Calculated properties

[r2SCAN meta-GGA] wurtzite GaN (P63mc), complex of Sc on the Ga site and Si on the Ga site (ScGa–SiGa), charge +1, C1 symmetry, local vibrational mode: the 3rd highest of 7, mainly a stretch of N-Si (remark: may lie within the host's longitudinal optical band): share of the mode's kinetic energy (on an N 1.78 Å from the defect's Si) = 0.56, share of the mode's kinetic energy (on the defect's Si) = 0.14, share of the mode's kinetic energy (on an N 1.79 Å from the defect's Si) = 0.04, share of the mode's kinetic energy (on an N 1.77 Å from the defect's Si) = 0.03
[r2SCAN meta-GGA] zinc-blende InP, complex of O on the P site and Sn on the In site (OP–SnIn), charge 0, C3v symmetry, local vibrational mode: the highest of 2, 2-fold degenerate: share of the mode's kinetic energy (on the defect's O) = 0.91
[r2SCAN meta-GGA] C-type Y2O3, complex of the H interstitial and the H interstitial (H_{i}–H_{i}), charge 0, C1 symmetry, local vibrational mode: the 2nd highest of 6 (remark: the structure may be metastable in r2SCAN): share of the mode's kinetic energy (on the defect's H nearest to Y) = 0.98, angle of the motion from a ⟨111⟩ direction (for the defect's H nearest to Y) = 14 degrees
[r2SCAN meta-GGA] wurtzite AlN (P63mc), interstitial H next to interstitial N, charge +1, C1 symmetry, local vibrational mode: the 3rd highest of 4, mainly a stretch of N-N: share of the mode's kinetic energy (on the defect's N) = 0.52, share of the mode's kinetic energy (on an N 1.35 Å from the defect's N) = 0.46, angle of the motion from the c axis (for the defect's N) = 53 degrees
[r2SCAN meta-GGA] 3C-SiC, complex of B on the Si site and a C antisite on the Si site (BSi–CSi), 3C polytype, charge 0, Cs symmetry, local vibrational mode: the 6th highest of 6, mostly of atoms other than the defect's C and B, in a phonon gap: share of the mode's kinetic energy (on a C 1.69 Å from the defect's C) = 0.56, share of the mode's kinetic energy (on the defect's C) = 0.07, share of the mode's kinetic energy (on a C 1.68 Å from the defect's C, the higher in share of 2 such) = 0.06, share of the mode's kinetic energy (on a C 1.68 Å from the defect's C, the lower in share of 2 such) = 0.03
[r2SCAN meta-GGA] monoclinic HfO2 (P21/c), Si on Hf's site next to Ti on Hf's site, charge -1, C1 symmetry, local vibrational mode: the 3rd highest of 3, mainly a stretch of O-Si (remark: may lie within the host's longitudinal optical band): share of the mode's kinetic energy (on an O 1.66 Å from the defect's Si) = 0.45, share of the mode's kinetic energy (on the defect's Si) = 0.26, share of the mode's kinetic energy (on an O 1.64 Å from the defect's Si) = 0.10, share of the mode's kinetic energy (on an O 1.73 Å from the defect's Si) = 0.05, share of the mode's kinetic energy (on an O 1.65 Å from the defect's Si) = 0.04
[r2SCAN meta-GGA] ZB GaAs, complex of Mg on the Ga site and O on the As site (MgGa–OAs), charge -2, Cs symmetry, local vibrational mode: the 3rd highest of 3: share of the mode's kinetic energy (on the defect's Mg) = 0.44, share of the mode's kinetic energy (on a Ga 1.92 Å from the defect's O, the higher in share of 2 such) = 0.18, share of the mode's kinetic energy (on a Ga 1.92 Å from the defect's O, the lower in share of 2 such) = 0.18, share of the mode's kinetic energy (on the defect's O) = 0.09, angle of the motion from a ⟨100⟩ direction (for the defect's Mg) = 20 degrees
[r2SCAN meta-GGA] zincite (ZnO), complex of Al on the Zn site and Mg on the Zn site (AlZn–MgZn), charge +1, Cs symmetry, local vibrational mode: the 8th highest of 9, in a phonon gap: share of the mode's kinetic energy (on an O 1.95 Å from the defect's Mg) = 0.02, angle of the motion from the c axis (for the defect's Al) = 86 degrees
[r2SCAN meta-GGA] molybdenite (MoS2) (P63/mmc), complex of F on the S site and N on the S site (FS–NS), 2H polytype, at the measured lattice, charge 0, C3v symmetry, local vibrational mode: the highest of 3: share of the mode's kinetic energy (on the defect's N) = 0.80, share of the mode's kinetic energy (on the defect's F) = 0.14, share of the mode's kinetic energy (on a Mo 1.97 Å from the defect's N) = 0.02, angle of the motion from the c axis (for the defect's N) = 5 degrees